With RPBE, we obtain for the coincidence interface of tetragonal WSi2(110) with Ta-terminated WC-type TaN(0001) (matched at 4:9 surface cells, rotated by 0.2°, TaN strained by 3.1% and 2.3%) (remark: not checked against measurements; an idealized interface) a work of separation on the WSi2 side of the interface, with the WSi2 interfacial layer left behind of 3.51 J/m².
Calculations on the coincidence interface of tetragonal WSi2(110) with Ti-terminated TiN(111) (4:9 heterointerface supercell, azimuthal angle 0.2°, misfit strain of 1.2% and 0.4% accommodated in TiN) with DFT (PBEsol) (remark: not checked against measurements; an idealized interface) yield a work of separation on the WSi2 side of the interface, with the WSi2 interfacial layer left behind of 4.66 J/m².